Calculated properties

amorphous TiO$_{2}$–ZrO$_{2}$–Al$_{2}$O$_{3}$ (64.9 mol% TiO$_{2}$, 27 mol% ZrO$_{2}$, 8.1 mol% Al$_{2}$O$_{3}$) | r²SCAN+rVV10 (remark: a learned potential made the glass) | harmonic heat capacity (500 K): 0.738 J/(g K) | harmonic heat capacity (600 K): 0.767 J/(g K)
amorphous La$_{0.57}$Hf$_{0.22}$Zr$_{0.16}$Si$_{0.05}$O$_{1.33}$N$_{0.25}$ | r²SCAN+rVV10 (remark: a learned potential made the glass) | density: 6.575 g/cm³ | Young's modulus: 98.489 GPa | mean coordination of the cations: 6.104 | mean bond length: 2.327 Å | formation energy: -3.325 eV/atom